First-principles data

Formula & Space group & Case & Method & Remark & Result \\
\hline
α-Al2O3 & R-3c & Ag on Al's site, net spin 2 μB at charge 0 and 1 μB at charge -1 & DFT-r2SCAN & - & mass-weighted displacement ΔQ between charge states 0 and -1 1.79 amu^½ Å; maximum ionic displacement between the 0 and -1 charge states 0.13 Å \\
4H-silicon carbide & - & Ge at the Si position complexed with S at the C position, C(h) and Si(h) sites, M = 1 μB (q = +1) and 0 μB (q = 0) & DD-r2SCAN & the pair isn't bound at some charges & mass-weighted displacement ΔQ between charge states +1 and 0 1.16 amu^½ Å; maximum ionic displacement between the +1 and 0 charge states 0.17 Å \\
rutile TiO2 & P42/mnm & Rh on Ti's site, net spin 2 μB at charge +1 and 1 μB at charge 0, in a metastable form at charge +1 and 0 & HISS & depends on the cell's size & mass-weighted displacement ΔQ between charge states +1 and 0 2.11 amu^½ Å; maximum ionic displacement between the +1 and 0 charge states 0.14 Å \\
interstitial carbon near the interface between nitrided SiO$_2$ and 4H-SiC(11$\bar{2}$0) & - & 0.1 Å into amorphous SiO$_2$ from interface 2, bonded to 1 H + 1 N + 1 Si at charge +2 and to 1 O + 2 Si at charge -2 & DFT-HSE06 & one site in one model; one charge is only metastable; includes a wider rearrangement of the stack; its rebonding leaves an atom further out short of a bond; the defect moves or rebonds away from this site; not converged with the cell's size; this method missed its lab check; includes rebonding & mass-weighted displacement ΔQ between charge states 0 and -2 21.3 amu^½ Å \\
wurtzite GaN & P63mc & Li on Ga's site next to Sc on Ga's site, net spin 1 μB at charge -1 and 0 μB at charge -2 & DFT-r2SCAN & - & mass-weighted displacement ΔQ between charge states -1 and -2 1.29 amu^½ Å; maximum ionic displacement between the -1 and -2 charge states 0.13 Å \\
beta-silicon nitride & P6$_3$/m, #176 & O at the N position complexed with H in an interstitial position, N site with 3 Si ligands, mean bond length 1.74 Å, net spin moment 0 μB when the charge is -2 and 1 μB when it is -3, metastable geometry at charge -2 & DD-r2SCAN & it has rearranged away from the named sites; one charge is never the lowest (negative U); the pair isn't bound at some charges & mass-weighted displacement ΔQ between charge states -2 and -3 2.42 amu^½ Å; maximum ionic displacement between the -2 and -3 charge states 0.24 Å \\
aluminum nitride & - & vanadium at the Al position, M$_{tot}$ = 2 μ_B at q = 0, M$_{tot}$ = 3 μ_B at q = -1 & DD-r2SCAN & - & mass-weighted displacement ΔQ between charge states 0 and -1 0.95 amu^½ Å; maximum ionic displacement between the 0 and -1 charge states 0.11 Å \\
m-hafnia & - & hafnium–oxygen divacancy, on O bonded to 3 Hf at 2.08 Å on average, magnetization 2 μB per cell at charge +2 and 1 μB per cell at charge +1 & DFT-r2SCAN & one charge would lose its carrier to a band & mass-weighted displacement ΔQ between charge states +2 and +1 2.89 amu^½ Å; maximum ionic displacement between the +2 and +1 charge states 0.15 Å \\